Calculated properties

Compound & System & Method & Remark & Result \\
\hline
amorphous InGaZnO4 of low density (5.53 g/cm³) & O atom (bonded to 2 In and 1 Zn; 2.93 Å from the defect) at interstitial H (charge +1; as a hydroxyl; nearest metals Zn at 2.4 Å, In at 2.6 Å, In at 2.7 Å, Ga at 2.9 Å and In at 3.4 Å) & HSE06 on r2SCAN geometries & such values missed their lab check; a learned potential made the glass; includes a lasting rearrangement of the glass; the sign means little, as η is near 1 & ¹⁷O quadrupole coupling constant (C_Q) 4.72 MHz \\
C2H2 adsorbed on α-quartz SiO2(0001) with 9.7 geminal silanols per nm² & coverage 0.70 per nm², intact & r2SCAN+rVV10 & - & shortest non-bonded adsorbate H to surface O distance 2.37 Å; largest change in d(C–H) from the free to the adsorbed molecule 0.002 Å; largest adsorption-induced change in C-C bond length 0.001 Å \\